First-principles data

non-crystalline SiC hydrogenated to 42 at.% H (cell formula Si40C44H60), reaction Si-C + NH3 → Si-NH2 + H-C of one molecule with one Si-C bond, at one 1.88 Å bond picked as typical, with the attacked Si bonded to 4 C, and the leaving C to 2 H and 2 Si at angles of 107°, 108° and 111° to the bond by r2SCAN+rVV10 (remark: barely checked against measurements; the glass is a bond-switching model; probably about 0.2 eV too low, to judge by coupled cluster on molecules) → TS energy (relative to the isolated molecule and bare glass) 3.48 eV, activation energy Ea from the lowest-energy pre-reaction state at the bond 3.85 eV
MoO2(HBr)(NH2) adsorbed on the Mo/N-terminated (001) surface of β-Mo2N by rev-vdW-DF2 (remark: some starts fell apart, so it may be short-lived) → net Bader charge of the adsorbate -1.14 e, work function change upon adsorption at one adsorbate per 1.08 nm² -0.30 eV, highest-frequency harmonic mode of the adsorbate 3444 cm⁻¹